Calculated properties

Q: What does RPBE//r2SCAN+rVV10 give for the reaction MoCl5 → MoCl4* + Cl* on bare Cu(110) slab (1.08 nm² of surface per supercell) (remark: not checked against measurements)?
A: The energy change from isolated reactants to adsorbed products, surface annealed is -2.65 eV.

Task: estimate the optB88-vdW//r2SCAN+rVV10 result for the reaction RuCpEt(CO)2 → C9H9O2Ru* + H* (by C-H scission; RuCpEt(CO)2 = dicarbonyl(cyclopentadienyl)(ethyl)ruthenium) on disordered RuO2 layer on Ru(0001), with 3.8 OH per nm² (a model of ruthenium's native oxide) (1.57 nm² cell) (remark: not checked against measurements; its electronic state is in doubt; one patch of a glass that a learned potential made).
Answer: ΔE_rxn (separated reactants → adsorbed products) -1.70 eV

Task: estimate the rev-vdW-DF2//r2SCAN+rVV10 result for the reaction [C6H6N]* + Ru(EtCp)2 → EtCp* + [C6H6N]Ru(EtCp) (Ru(EtCp)2 = bis(ethylcyclopentadienyl)ruthenium) at a full inhibitor layer of aniline (bound by aniline → C6H6N* + ½ H2; 4.3 per nm²), less one molecule per cell, on clean NiAl(110) (0.92 nm² of surface per supercell) (remark: not checked against measurements).
Answer: reaction energy from the separated reactants to the separated products 2.68 eV

Q: What does HSE06-D3(BJ)//r2SCAN+rVV10 give for the reaction MoO2Cl2 → MoO2Cl* + Cl* on amorphous HfO2 with a surface F density of 6.7 nm⁻² (1.19 nm² of surface per supercell) (remark: not checked against measurements; one patch of a glass that a learned potential made; the slab has a lower form)?
A: The ΔE_rxn (separated reactants → adsorbed products) is -1.71 eV.

Task: estimate the HSE06-D3(BJ)//r2SCAN+rVV10 result for the reaction Cl* + Hf(NEtMe)4 → NEtMe* + HfCl(NEtMe)3 (Hf(NEtMe)4 = tetrakis(ethylmethylamido)hafnium) on Cl-terminated α-cristobalite SiO2(101) (4.9 Cl/nm²) (1.63 nm² of surface per supercell) (remark: not checked against measurements).
Answer: reaction energy from the separated reactants to the separated products -1.08 eV and energy of the separated products relative to the separated reactants, with surface annealing -1.17 eV

Q: What does rev-vdW-DF2//r2SCAN+rVV10 give for the reaction Si2Cl6 → Si(SiCl3)Cl2* + Cl* at a full inhibitor layer of butanethiol (bound by BuSH → C4H9S* + ½ H2; 5.6 per nm²), less one molecule per cell, on bare TiN(100) (1.78 nm² cell) (remark: not checked against measurements; a product has no bond to the surface, and might desorb; includes a rearrangement of the surface; other bonds change too; the inhibitors move aside, over an unknown barrier; the reference layer relaxed to a lower form)?
A: The ΔE_rxn (separated reactants → adsorbed products) is 0.03 eV.

Task: estimate the rev-vdW-DF2//r2SCAN+rVV10 result for the reaction Ru(tmm)(CO)3 → Ru(tmm)(CO)2* + CO (Ru(tmm)(CO)3 = tricarbonyl(trimethylenemethane)ruthenium) on model native oxide of Mo: a-MoO3, 4.1 OH nm⁻² (1.46 nm² of surface per supercell) (remark: not checked against measurements; one patch of a glass that a learned potential made).
Answer: ΔE_rxn (separated reactants → adsorbed products) 0.28 eV and reaction energy from the separated reactants to the separated products 0.42 eV

Task: estimate the r2SCAN+rVV10 result for the reaction [C2H3O2]* + MoO2(acac)2 → acac* + [C2H3O2]MoO2(acac)* (MoO2(acac)2 = bis(acetylacetonato)dioxomolybdenum) at a full inhibitor layer of acetic acid (bound by AcOH + OH* → C2H3O2* + H2O; 5.4 per nm²), less one molecule per cell, on amorphous Al2O3 with 7.2 OH per nm² (1.11 nm² cell) (remark: not checked against measurements; one patch of a glass that a learned potential made; the reference layer relaxed to a lower form; the slab has a lower form).
Answer: ΔE_rxn (separated reactants → adsorbed products) 0.46 eV

Q: What does rev-vdW-DF2//r2SCAN+rVV10 give for the reaction Ru(EtCp)* + H2 → RuH(EtCp)* + H* (with that H on an atom that held the fragment) on amorphous TiO2 carrying chemisorbed O-Ru(EtCp)* (from Ru(EtCp)(NC4H4) + O-H*, pyrrole eliminated), 4.1 OH per nm² (1.46 nm² of surface per supercell) (remark: not checked against measurements; one patch of a glass that a learned potential made; the path runs on past a lower product)?
A: The ΔE_rxn (separated reactants → adsorbed products) is 0.80 eV.

Task: estimate the r2SCAN+rVV10 result for the reaction HfCl4 → HfCl3* + Cl* at a full inhibitor layer of (dimethylamino)trimethylsilane (bound by SiMe3(NMe2) → SiC5H14N* + H*; 2.7 per nm²) on clean CoSi2(111) terminated by a Si-Co-Si trilayer (1.10 nm² of surface per supercell) (remark: not checked against measurements; a surface atom is drawn up, over an unknown barrier).
Answer: ΔE_rxn (separated reactants → adsorbed products) -0.12 eV

Task: estimate the rev-vdW-DF2//r2SCAN+rVV10 result for the reaction MoCl5 → MoCl4* + Cl* at a full inhibitor layer of phenol (bound by phenol → C6H5O* + ½ H2; 2.7 per nm²) on bare W(110) (1.48 nm² cell) (remark: not checked against measurements; other bonds change too; the inhibitors move aside, over an unknown barrier).
Answer: ΔE_rxn (separated reactants → adsorbed products) -1.71 eV

Q: What does r2SCAN+rVV10 give for the reaction HfCp(OMe)3 → C8H13HfO3* + H* (by C-H scission, with the H going to the surface's N; HfCp(OMe)3 = (cyclopentadienyl)trimethoxohafnium) on bare cubic TaN(100), distorted (1.54 nm² cell) (remark: not checked against measurements; a structure isn't fully relaxed; the ideal slab's distortion is peculiar to this cell)?
A: The energy change from isolated reactants to adsorbed products, surface annealed is -4.05 eV.

Task: estimate the HSE06-D3(BJ)//r2SCAN+rVV10 result for the reaction [C4H9S]* + HfCl4 → Cl* + [C4H9S]HfCl3* at a full inhibitor layer of butanethiol (bound by BuSH + OH* → C4H9S* + H2O; 5.5 per nm²) on hydroxylated wurtzite ZnO(0001), with 5.6 bridging OH per nm² (1.44 nm² cell) (remark: not checked against measurements; in the adsorbed product the ligand only bridges to the surface; other bonds change too; the polar slab has an unscreened field).
Answer: ΔE_rxn (separated reactants → adsorbed products) 0.27 eV

Q: What does optB88-vdW//r2SCAN+rVV10 give for the reaction N-H* + Cu(hfac)2 → N-Cu(hfac)* + Hhfac (Cu(hfac)2 = bis(hexafluoroacetylacetonato)copper) on NH2/NH-terminated amorphous Si3N4 (4.3 NH2/nm², 4.3 NH/nm²) (2.33 nm² of surface per supercell) (remark: not checked against measurements; its edge-sharing tetrahedra may be unusually reactive; one patch of a glass that a learned potential made; the slab has a lower form)?
A: The ΔE_rxn (separated reactants → adsorbed products) is -0.93 eV, the reaction energy from the separated reactants to the separated products is 0.09 eV and the desorption energy of the gaseous by-product is 1.02 eV.

Task: estimate the HSE06-D3(BJ)//r2SCAN+rVV10 result for the reaction Ru(CO)3(dmbd·H)* + H2 → Ru(CO)2(dmbd·H)(H2)* + CO on amorphous WO3 with 4.1 OH per nm² (a model of tungsten's native oxide), carrying the product of O-H* + Ru(dmbd)(CO)3 → O-Ru(CO)3(dmbd·H)* (1.46 nm² of surface per supercell) (remark: not checked against measurements; one patch of a glass that a learned potential made).
Answer: ΔE_rxn (separated reactants → adsorbed products) 0.67 eV, reaction energy from the separated reactants to the separated products 0.91 eV and desorption energy of the gaseous by-product 0.23 eV

Task: estimate the r2SCAN+rVV10 result for the reaction MoO2Cl2 → MoO2Cl* + Cl* at a full inhibitor layer of butanethiol (bound by BuSH + OH* → C4H9S* + H2O; 5.8 per nm²) on hydroxylated hexagonal La2O3(0001), with 10.0 OH per nm² (1.20 nm² cell) (remark: not checked against measurements; includes a rearrangement of the surface; other bonds change too; the slab has a lower form; the surface has many forms, and lower ones may exist).
Answer: ΔE_rxn (separated reactants → adsorbed products) 0.86 eV

Q: What does r2SCAN+rVV10 give for the reaction C6H15O3Si* + H2 → Si(nPr)(OMe)3 + H* at a full inhibitor layer of trimethoxy(propyl)silane (bound by Si(nPr)(OMe)3 → SiC6H15O3* + ½ H2; 1.8 per nm²) on bare Pt(111) (1.67 nm² cell) (remark: this method missed its lab check on layers' densities and losses)?
A: The ΔE_rxn (separated reactants → adsorbed products) is -0.83 eV, the reaction energy from the separated reactants to the separated products is 0.48 eV and the desorption energy of the gaseous by-product is 1.31 eV.

Task: estimate the r2SCAN+rVV10 result for the reaction O-H* + HfCp2Me2 → O-Hf(C5H5)Me2* + CpH (HfCp2Me2 = bis(cyclopentadienyl)dimethylhafnium) on native cobalt oxide, modelled as wurtzite CoO(0001) with 5.7 bridging OH/nm² (1.40 nm² of surface per supercell) (remark: not checked against measurements).
Answer: ΔE_rxn (separated reactants → adsorbed products) -1.14 eV, reaction energy from the separated reactants to the separated products -0.68 eV and desorption energy of the gaseous by-product 0.46 eV

Q: What does optB88-vdW//r2SCAN+rVV10 give for the reaction Si-H* + RuCp2 → Si-Ru(C5H5)* + CpH (RuCp2 = bis(cyclopentadienyl)ruthenium) on hydrogen-terminated silicon (110) surface with one H atom on each topmost Si (1.25 nm² of surface per supercell) (remark: not checked against measurements; other bonds change too)?
A: The reaction energy from the separated reactants to the separated products is 0.92 eV.

Q: What does r2SCAN+rVV10 give for the reaction Ru(tmm)(CO)3 → C7H5O3Ru* + H* (by C-H scission; Ru(tmm)(CO)3 = tricarbonyl(trimethylenemethane)ruthenium) on (0001) surface of cobalt with all fcc hollow sites occupied by hydrogen atoms (0.84 nm² of surface per supercell) (remark: not checked against measurements)?
A: The ΔE_rxn (separated reactants → adsorbed products) is 1.65 eV.

Task: estimate the HSE06-D3(BJ)//r2SCAN+rVV10 result for the reaction C2H5O* + H2O → EtOH + OH* at a full inhibitor layer of ethanol (bound by EtOH + OH* → C2H5O* + H2O; 4.5 per nm²) on hydroxylated m-ZrO2(-111) slab carrying 4.5 bridging OH per nm² (1.33 nm² of surface per supercell) (remark: r2SCAN+rVV10 missed its lab check on layers' densities and losses; other bonds change too).
Answer: reaction energy from the separated reactants to the separated products 0.35 eV and desorption energy of the gaseous by-product 0.74 eV

Task: estimate the r2SCAN+rVV10 result for the reaction C6H9* + H2 → hexyne + H* at a full inhibitor layer of 3-hexyne (bound by hexyne → C6H9* + H*; 2.6 per nm²) on clean (001) surface of C54-type TiSi2 (1.57 nm² of surface per supercell) (remark: this method missed its lab check on layers' densities and losses; other bonds change too; the slab has a lower form).
Answer: ΔE_rxn (separated reactants → adsorbed products) -0.39 eV, reaction energy from the separated reactants to the separated products 1.75 eV and desorption energy of the gaseous by-product 2.14 eV

Q: What does rev-vdW-DF2//r2SCAN+rVV10 give for the reaction RuO4 → RuO3* + O* at a full inhibitor layer of 1-hexyne (bound by BuCCH → C6H9* + ½ H2; 6.3 per nm²) on bare Ru(0001) (1.57 nm² cell) (remark: not checked against measurements; other bonds change too)?
A: The ΔE_rxn (separated reactants → adsorbed products) is 0.27 eV.

Task: estimate the r2SCAN+rVV10 result for the reaction [C6H5N]H* + Ru(EtCp)2 → [C6H5N]Ru(EtCp)* + EtCpH (Ru(EtCp)2 = bis(ethylcyclopentadienyl)ruthenium) at a full inhibitor layer of aniline (bound by aniline + OH* → C6H6N* + H2O; 4.3 per nm²), less one molecule per cell, on amorphous InGaZnO4 with 6.9 OH/nm² (1.16 nm² of surface per supercell) (remark: not checked against measurements; one patch of a glass that a learned potential made; the slab has a lower form).
Answer: ΔE_rxn (separated reactants → adsorbed products) 2.36 eV and reaction energy from the separated reactants to the separated products 2.62 eV